{"compound": "clean (110) facet of Mo", "system": "reaction MoO2(acac)2 → MoO2(acac)2* (between the inhibitors; MoO2(acac)2 = bis(acetylacetonato)dioxomolybdenum) at a full inhibitor layer of bis(dimethylamino)dimethylsilane (bound by SiMe2(NMe2)2 → SiC6H17N2* + ½ H2; 2.0 per nm²), lateral cell area 1.54 nm², under 10 Pa of gas", "method": "transition-state theory on rev-vdW-DF2//r2SCAN+rVV10", "remark": "not checked against measurements; from a constrained structure, not a true saddle; the adsorbed precursor is ionized, so this holds only at about one per cell; the inhibitors move aside, over an unknown barrier; the top may be a constrained point on the way into the layer; with estimated vibrations", "log10(r_net / s⁻¹) per site at 150 °C, competing reactions neglected": -8.3, "log10(r_net / s⁻¹) per site at 250 °C, competing reactions neglected": -7.2, "log10(r_net / s⁻¹) per site at 350 °C, competing reactions neglected": -7.7}